Ni5O8 in R-3m by r2SCAN → D$_{calc}$ 5.54 g/cm^3, energy of cohesion 4.46 eV per atom, density of states at the Fermi energy 0.37 per eV per atom
Co1 Mg3 O4 in Pm$\bar{3}$m by r2SCAN → D$_{calc}$ 4.36 g/cm^3, formation energy with respect to competing phases 37 meV atom⁻¹, energy of cohesion 5.14 eV per atom
CoBeB in Fdd2 by r2SCAN → D$_{calc}$ 5.87 g/cm^3, energy of cohesion 5.05 eV per atom, density of states at the Fermi energy 0.03 per eV per atom
Fe1 Na2 Ni1 O4 in P$\bar{1}$ by r2SCAN → D$_{calc}$ 4.58 g/cm^3, formation energy with respect to competing phases 40 meV atom⁻¹, energy of cohesion 4.41 eV per atom
RuIr2B2 in R3m by PBE → D$_{calc}$ 14.86 g/cm^3, formation energy with respect to competing phases 13 meV atom⁻¹, energy of cohesion 6.99 eV per atom, density of states at the Fermi energy 0.60 per eV per atom
rubidium ferrite in Ima2 by r2SCAN+U+rVV10 → D$_{calc}$ 4.30 g/cm^3
YInTe2 in R-3m by r2SCAN → D$_{calc}$ 5.59 g/cm^3, formation energy with respect to competing phases 22 meV atom⁻¹, energy of cohesion 3.92 eV per atom
Lu2 Mn1 Pt2 in Immm by PBEsol → D$_{calc}$ 13.74 g/cm^3, density of states at the Fermi energy 0.70 per eV per atom